Q: What does r²SCAN give for an unsupported (111) film with a thickness of 0.76 nm, made of cobalt monosilicide [P213, No. 198] (12 atomic layers, inequivalent faces, top face Co-terminated and cut 0.71 Å above the next Si layer, with an ordered N overlayer of 3 atoms/nm² on the top face) (remark: magnetic here, unlike the bulk, perhaps spuriously)?
A: The adsorption height of N relative to the highest film atom is 0.75 angstrom and the smallest N adatom–Si nearest-neighbour separation is 1.81 angstrom.

Q: What does r²SCAN give for an unsupported (112) film with a thickness of 1.09 nm, made of niobium phosphide [I41md, No. 109] (10 atomic planes, different top and bottom terminations (top: Nb), ordered array of 3.4 N adatoms per nm² on the upper surface) (remark: magnetic here, unlike the bulk, perhaps spuriously)?
A: The adsorption height of N relative to the highest film atom is 0.99 angstrom, the smallest N adatom–P nearest-neighbour separation is 1.72 angstrom and the smallest N adatom–Nb nearest-neighbour separation is 2.06 angstrom.